Task: estimate the r²SCAN result for NpZn3 (Pm-3m) (remark: not the ground state).
Answer: computed band gap 0.0 eV

Task: estimate the PBEsol+D3(BJ) result for POBr$_3$ (Pmn2$_1$, orthorhombic) (lattice parameters set to POCl$_3$ values).
Answer: computed band gap 3.2 eV

Q: What does evGW0@PBEsol give for CSe2 (Pa-3) (at 2 GPa)?
A: The computed band gap is 3.7 eV.

Q: What does SCAN0 give for AsSe (P2$_1$/c, monoclinic) (-1% [010] uniaxial strain)?
A: The computed band gap is 2.6 eV.
In the lab, unstrained AsSe (amorphous) shows an optical gap of 1.55 eV (298 K, glass; edge at 15% transmission, 0.178 cm thick (absorption about 8 cm-1), optical transmission).

Q: What does HSE06 give for ordered In$_{0.25}$Sc$_{0.75}$N (R3m, rhombohedral) (+2.4% (0001) biaxial strain)?
A: The computed band gap is 2.7 eV.

Task: estimate the LDA result for Ga$_2$Al$_2$N$_2$PAs (Cm, monoclinic).
Answer: computed band gap 0.0 eV

Q: What does HSE06 give for Ti3Au2In (P4/mmm) (at 4 GPa)?
A: The computed band gap is 0.0 eV.

Task: estimate the PBEsol result for B$_2$AsBi (R3m, rhombohedral) (remark: doubtful: the gap is so narrow that the bands may be crossed or inverted).
Answer: computed band gap 0.1 eV

Q: What does M06-HF give for Pb$_3$Mg$_2$Se$_3$S$_2$ (Imm2, orthorhombic)?
A: The computed band gap is 5.7 eV.

Q: What does WC give for Rh$_5$Ir$_3$ (P4/mmm, tetragonal)?
A: The computed band gap is 0.0 eV.

Task: estimate the HSE06 result for MgAs$_2$O$_6$ (P$\bar{4}$2$_1$m, tetragonal).
Answer: computed band gap 1.9 eV

Task: estimate the r2SCAN+D3(BJ) result for VMo$_3$S$_2$Se$_6$ (Pm, monoclinic) (+2.4% (001) biaxial strain).
Answer: computed band gap 0.0 eV

Q: What does r2SCAN+D4+SOC give for C$_{14}$H$_9$I (Pnma, orthorhombic) (pressurized to 1.5 GPa)?
A: The computed band gap is 2.6 eV.

Q: What does HSE06 give for ordered FeI$_{2.5}$Br$_{0.5}$ (Cm, monoclinic)?
A: The computed band gap is 1.4 eV.

Task: estimate the LDA (VWN) result for PbMgSSe (R3m, rhombohedral).
Answer: computed band gap 0.7 eV

Q: What does HSE06+D3(BJ) give for AuI$_3$ (P2$_1$/c, monoclinic)?
A: The computed band gap is 0.5 eV.